Simulation summary

* Ag2Ge2Si2As5P in P1: DFT (PBEsol) formation energy 0.03 eV/atom
* Cu2CdGeSSe3 in Cm, under 1 GPa: PET-MAD-S 1.6 (machine-learned potential) (remark: without LO-TO splitting) highest zone-center phonon frequency 327 cm-1
* CrVO4-type InPO4 in Cmcm: DFT (PBEsol) calculated smallest direct gap 2.753 eV
* CdZn3Se2STe in Cm: hybrid DFT (HSE06) volume 25.0 Å³/atom
* MgCd4Te2Se3 in P1: hybrid DFT (HSE06) calculated band gap 1.83 eV
* lanthanum gallium germanide LaGa2Ge2 in I4/mmm: PET-OMAD-S (machine-learned potential) volume 20.8 Å³/atom
* MnCo2CuN in P4/mmm: optPBE-vdW formation energy -0.08 eV/atom
* ordered Ba0.5Sr0.5Ga2 in P6/mmm: hybrid DFT (HSE06) calculated band gap 0.00 eV
* BeHgZnTe3 in Imm2: DFT (LDA) calculated band gap 0.70 eV
* Zn2CdTeO6 in R3: SevenNet-l3i5+D3(BJ) (machine-learned potential) bulk modulus 142 GPa
* scandium indium fluoride ScInF4 in C2/c: mBEEF calculated band gap 3.10 eV
* HfPd4Au in F-43m: DFT (PBEsol) volume 16.1 Å³/atom